Computed values

1. Cu2MgSiO4 (space group P-3m1, #164), at 6 GPa: DFT (PBE) (remark: doubtful) N(E) within ~0.2 eV of E_F 0.297 states/eV per atom
2. InLiO (space group P4/mmm, #123), +1.6% biaxial strain in the (110) plane: r2SCAN meta-GGA N(E) within ~0.2 eV of E_F 0.122 states/eV per atom
3. BiSbO4 (space group P-4m2, #115): r2SCAN meta-GGA (remark: doubtful) N(E) within ~0.2 eV of E_F 0.106 states/eV per atom
4. Ni4MgGa (space group P-6m2), at 10 GPa: DFT (PBE) N(E) within ~0.2 eV of E_F 0.683 states/eV per atom
5. Ti2CN (space group R-3m, #166), +3% biaxial strain in the (0001) plane, other dimensions held: r2SCAN meta-GGA N(E) within ~0.2 eV of E_F 0.337 states/eV per atom, Fermi velocity averaged over the Fermi surface 5.838 10⁵ m/s, energy relative to the unstrained structure 35.29 meV atom⁻¹, average in-plane normal stress (+ tensile, − compressive) 18.27 GPa
6. Ta2VC3 (space group Immm, #71), +1.5% biaxial strain in the (100) plane, other dimensions held: rev-vdW-DF2 N(E) within ~0.2 eV of E_F 0.429 states/eV per atom
7. Ba2ZrFeO6 (space group Fm-3m, #225): revPBE N(E) within ~0.2 eV of E_F 0.252 states/eV per atom, spin polarisation of the electronic states near the Fermi level 36.97 %, largest atomic spin magnetic moment 3.195 μB
8. Hf2Ti3SiCN3 (space group Imm2, #44), at 6 GPa: DFT-LDA N(E) within ~0.2 eV of E_F 0.397 states/eV per atom
9. NbTiN2 (space group P4/mmm, #123): DFT (PBEsol) N(E) within ~0.2 eV of E_F 0.431 states/eV per atom, Fermi velocity averaged over the Fermi surface 8.409 10⁵ m/s
10. orthorhombic NiGe, +1% biaxial strain in the (001) plane: RPBE+SOC N(E) within ~0.2 eV of E_F 0.285 states/eV per atom
11. AlPt3 (space group Pm-3m): optB88-vdW N(E) within ~0.2 eV of E_F 0.729 states/eV per atom, Fermi velocity averaged over the Fermi surface 3.861 10⁵ m/s
12. TaNbN (space group Cm, #8): DFT (PBEsol) N(E) within ~0.2 eV of E_F 0.372 states/eV per atom
13. NbSi3C3Sn (space group P3m1, #156): DFT-LDA N(E) within ~0.2 eV of E_F 0.459 states/eV per atom
14. Sn (space group P63/mmc, #194): vdW-DF-cx N(E) within ~0.2 eV of E_F 0.050 states/eV per atom
15. Pt2InP (space group Pmn21, #31), +1% uniaxial strain along [001]: DFT (PBEsol) N(E) within ~0.2 eV of E_F 0.309 states/eV per atom, energy relative to the unstrained structure 0.730 meV atom⁻¹, uniaxial tensile stress (negative in compression) 1.360 GPa
16. LaPdCu4 (space group R3m), at 9 GPa: RPBE N(E) within ~0.2 eV of E_F 0.474 states/eV per atom